Simulation summary

r²SCAN gives an O atom (bonded to 2 Ga and 1 Zn; to 2 Ga and 2 Zn without the defect; 2.90 Å from the defect) at interstitial H (charge +1; as a hydroxyl; nearest metals Ga at 2.2 Å, Ga at 2.3 Å, Ga at 2.6 Å, Ga at 2.8 Å and Ga at 3.4 Å) in amorphous oxide of Ga and Zn in the atomic ratio 2:1 (remark: such values missed their lab check; a learned potential made the glass) a ¹⁷O quadrupolar coupling constant C_Q of 5.54 MHz and an electric field gradient asymmetry parameter of 0.45.
r²SCAN gives an O atom (bonded to 1 In and 3 Zn; 2.88 Å from the defect) at interstitial H (charge +1; as a hydroxyl; nearest metals Zn at 2.5 Å, Zn at 2.5 Å, Zn at 2.5 Å, Zn at 2.6 Å and Zn at 2.7 Å) in amorphous oxide of In and Zn in the atomic ratio 1:5 (remark: such values missed their lab check; a learned potential made the glass) a ¹⁷O quadrupolar coupling constant C_Q of 5.91 MHz and an electric field gradient asymmetry parameter of 0.42.
r²SCAN predicts that an O atom (bonded to 4 Zn; 2.87 Å from the defect) at an O vacancy holding two H (charge 0; as two H on metals; the missing O was bonded to 1 In and 3 Zn; nearest metals Zn at 1.9 Å, Zn at 2.1 Å, Zn at 2.2 Å, In at 2.3 Å and Zn at 3.0 Å) in amorphous In-Zn oxide (In:Zn = 1:3) (remark: such values missed their lab check; a learned potential made the glass) has a ¹⁷O quadrupolar coupling constant C_Q of -2.29 MHz and an electric field gradient asymmetry parameter of 0.56.
LAK on r2SCAN geometries predicts that an O atom (bonded to 1 In, 2 Ga and 1 Zn at 1.85 to 2.34 Å) in a-InGaZnO4 at a low density of 5.24 g/cm³ (non-defective cell, melt-quench realization 3) (remark: such values missed their lab check; a learned potential made the glass) has a ¹⁷O quadrupolar coupling constant C_Q of 3.20 MHz.
LAK on r2SCAN geometries predicts that an O atom (bonded to 4 In; 2.55 Å from the defect) at an O vacancy holding one H (charge +1; as H on metal; the missing O was bonded to 4 In; nearest metals In at 2.0 Å, In at 2.4 Å, In at 2.5 Å, In at 2.6 Å and In at 3.2 Å) in amorphous oxide of In and Ga in the atomic ratio 3:1 (remark: such values missed their lab check; a learned potential made the glass) has a ¹⁷O quadrupolar coupling constant C_Q of 3.31 MHz.
r²SCAN predicts that an O atom (bonded to 3 Ga at 1.82 to 1.95 Å) (the lower in coupling of 2 such) in amorphous oxide of Ga and Zn in the atomic ratio 5:1 (non-defective cell, melt-quench realization 1) (remark: such values missed their lab check; a learned potential made the glass) has a ¹⁷O quadrupolar coupling constant C_Q of 5.59 MHz and an electric field gradient asymmetry parameter of 0.26.
HSE06 on r2SCAN geometries gives an O atom (bonded to 2 In and 1 Zn; 3.82 Å from the defect) at interstitial H (charge -1; as a hydroxyl; nearest metals Zn at 2.3 Å, Ga at 2.3 Å, Zn at 2.6 Å, Zn at 2.7 Å and In at 2.7 Å) in amorphous indium gallium zinc oxide with an atomic ratio of In:Ga:Zn = 4:2:3 (remark: such values missed their lab check; a learned potential made the glass; metals trap two of the electrons, and in HSE06 such forms are almost never as stable as charge +1) a ¹⁷O quadrupolar coupling constant C_Q of 6.01 MHz.
HSE06 on r2SCAN geometries predicts that an O atom (bonded to 3 In; 3.21 Å from the defect) at an O vacancy holding one H (charge +1; as H on metal; the missing O was bonded to 2 In and 1 Ga; nearest metals Ga at 2.0 Å, In at 2.4 Å, In at 2.7 Å, In at 3.1 Å and In at 3.3 Å) in amorphous indium gallium zinc oxide with an atomic ratio of In:Ga:Zn = 10:1:1 (remark: such values missed their lab check; a learned potential made the glass) has a ¹⁷O quadrupolar coupling constant C_Q of 3.93 MHz.
r²SCAN gives an O atom (bonded to 2 In, 1 Ga and 1 Zn; 3.35 Å from the defect) at interstitial H (charge -1; as a hydroxyl; nearest metals Zn at 2.6 Å, Ga at 2.6 Å, Ga at 2.7 Å, In at 3.3 Å and In at 3.3 Å) in amorphous indium gallium zinc oxide with an atomic ratio of In:Ga:Zn = 1:3:2 (remark: such values missed their lab check; a learned potential made the glass; metals trap two of the electrons, and in HSE06 such forms are almost never as stable as charge +1) a ¹⁷O quadrupolar coupling constant C_Q of 4.08 MHz and an electric field gradient asymmetry parameter of 0.05.
r²SCAN gives an O atom (bonded to 3 Ga; 2.68 Å from the defect) at an O vacancy holding two H (charge 0; as two H on metals; the missing O was bonded to 3 Ga; nearest metals Ga at 1.8 Å, Ga at 2.0 Å, Ga at 2.4 Å, Ga at 2.8 Å and Zn at 3.2 Å) in amorphous indium gallium zinc oxide with an atomic ratio of In:Ga:Zn = 1:4:1 (remark: such values missed their lab check; a learned potential made the glass) a ¹⁷O quadrupolar coupling constant C_Q of 5.06 MHz and an electric field gradient asymmetry parameter of 0.48.
LAK on r2SCAN geometries predicts that an O atom (bonded to 4 In; 2.94 Å from the defect) at an O vacancy holding two H (charge 0; as two H on metals; the missing O was bonded to 4 In; nearest metals In at 2.1 Å, In at 2.2 Å, In at 2.6 Å, In at 2.6 Å and In at 3.5 Å) in amorphous oxide of In and Ga in the atomic ratio 2:1 (remark: such values missed their lab check; a learned potential made the glass) has a ¹⁷O quadrupolar coupling constant C_Q of -1.51 MHz.
HSE06 on r2SCAN geometries predicts that an O atom (bonded to 3 Ga at 1.81 to 1.93 Å) in amorphous oxide of In and Ga in the atomic ratio 1:2 (non-defective cell, melt-quench realization 2) (remark: such values missed their lab check; a learned potential made the glass) has a ¹⁷O quadrupolar coupling constant C_Q of 5.45 MHz.